According to r²SCAN+U, Tl2InUI6 [R3] has an other spins edge below the valence band top of 0.67 eV and an other spins edge above the conduction band bottom of 0.37 eV.
At the r²SCAN+rVV10 level, C14H12CoN4O2 [C2/c] shows an other spins edge below the valence band top of 0.82 eV and an other spins edge above the conduction band bottom of 0.71 eV.
According to r²SCAN+rVV10, Rb2SrPaS4 [P2/m] has an other spins edge below the valence band top of 2.02 eV and an other spins edge above the conduction band bottom of 0.22 eV.
According to r²SCAN+U, Rb2TlNpF8 [I-4m2] has an other spins edge below the valence band top of 0.19 eV and an other spins edge above the conduction band bottom of 1.36 eV.
According to r²SCAN+U, K2UCl4F2 [P-1] has an other spins edge below the valence band top of 1.58 eV and an other spins edge above the conduction band bottom of 0.65 eV.
At the r²SCAN+U level, BaCrF4 [I4/mcm] shows an other spins edge below the valence band top of 3.67 eV and an other spins edge above the conduction band bottom of 0.22 eV.
According to r²SCAN+U+rVV10, C20H28MnNa2O26 [C2/m] has an other spins edge below the valence band top of 1.39 eV and an other spins edge above the conduction band bottom of 0.01 eV.
At the r²SCAN+rVV10 level, K2LaPuSe4 [P2/m] shows an other spins edge below the valence band top of 1.15 eV and an other spins edge above the conduction band bottom of 0.83 eV.
At the r²SCAN+U+rVV10 level, CsAgMnCl6 [P312] shows an other spins edge below the valence band top of 0.38 eV and an other spins edge above the conduction band bottom of 4.16 eV.
At the r²SCAN+U level, CsTl2CeCl6 [P21/c] shows an other spins edge below the valence band top of 1.42 eV and an other spins edge above the conduction band bottom of 0.81 eV.
At the r²SCAN+rVV10 level, C14H24CuN2O10S4 [P-1] shows an other spins edge below the valence band top of 0.27 eV and an other spins edge above the conduction band bottom of 1.23 eV.
At the r²SCAN+U level, CdVO3 [Pnma] shows an other spins edge below the valence band top of 1.59 eV and an other spins edge above the conduction band bottom of 0.53 eV.
At the r²SCAN+rVV10 level, C22H28CoN2O10 [P-1] shows an other spins edge below the valence band top of 0.49 eV and an other spins edge above the conduction band bottom of 0.00 eV.
According to r²SCAN+U, SrYPuO6 [P-31c] has an other spins edge below the valence band top of 0.08 eV and an other spins edge above the conduction band bottom of 0.20 eV.
According to DFT (r2SCAN), Pb2NpTeO8 [P21/c] has an other spins edge below the valence band top of 0.24 eV and an other spins edge above the conduction band bottom of 0.15 eV.
At the r²SCAN+rVV10 level, Na2Y2PaS6 [C2/m] shows an other spins edge below the valence band top of 2.28 eV and an other spins edge above the conduction band bottom of 0.11 eV.
According to r²SCAN+U, TaMoO4 [I41md] has an other spins edge below the valence band top of 0.47 eV and an other spins edge above the conduction band bottom of 0.23 eV.
At the DFT (r2SCAN) level, SrRuF6 [P-1] shows an other spins edge below the valence band top of 0.73 eV and an other spins edge above the conduction band bottom of 1.87 eV.
According to r²SCAN+U, Cs5CaNi4F15 [P63/mmc] has an other spins edge below the valence band top of 0.18 eV and an other spins edge above the conduction band bottom of 0.95 eV.
At the DFT (r2SCAN) level, NaCa2EuF8 [I4/mmm] shows an other spins edge below the valence band top of 1.33 eV and an other spins edge above the conduction band bottom of 3.80 eV.
According to r²SCAN+rVV10, AgPuSe2 [P-421m] has an other spins edge below the valence band top of 0.45 eV and an other spins edge above the conduction band bottom of 0.60 eV.
According to r²SCAN+U, CoP4O11 [P-1] has an other spins edge below the valence band top of 0.47 eV and an other spins edge above the conduction band bottom of 0.82 eV.
According to r²SCAN+rVV10, C14H16N2NiO6 [P21/c] has an other spins edge below the valence band top of 0.50 eV and an other spins edge above the conduction band bottom of 0.01 eV.
At the r²SCAN+U+rVV10 level, Ni(NH2SO3)2·4H2O [P-1] shows an other spins edge below the valence band top of 0.62 eV and an other spins edge above the conduction band bottom of 0.76 eV.
At the r²SCAN+rVV10 level, K3Ca2US6 [C2/m] shows an other spins edge below the valence band top of 0.72 eV and an other spins edge above the conduction band bottom of 0.39 eV.
According to r²SCAN+U, LaYNpO6 [P-31c] has an other spins edge below the valence band top of 0.17 eV and an other spins edge above the conduction band bottom of 0.11 eV.
According to r²SCAN+rVV10, CeHIBr [P-3m1] has an other spins edge below the valence band top of 1.66 eV and an other spins edge above the conduction band bottom of 0.78 eV.
At the r²SCAN+U level, Cs2RbNpCl6 [P21/c] shows an other spins edge below the valence band top of 2.44 eV and an other spins edge above the conduction band bottom of 0.71 eV.
At the r²SCAN+U level, RbPuF5 [P-1] shows an other spins edge below the valence band top of 1.29 eV and an other spins edge above the conduction band bottom of 0.96 eV.
According to r²SCAN+U, K2UBr2Cl4 [C2/m] has an other spins edge below the valence band top of 1.12 eV and an other spins edge above the conduction band bottom of 0.99 eV.
According to DFT (r2SCAN), EuIrAgH6 [F-43m] has an other spins edge below the valence band top of 2.95 eV and an other spins edge above the conduction band bottom of 0.15 eV.
At the r²SCAN+U level, SrCoPuO6 [P-31c] shows an other spins edge below the valence band top of 0.00 eV and an other spins edge above the conduction band bottom of 0.24 eV.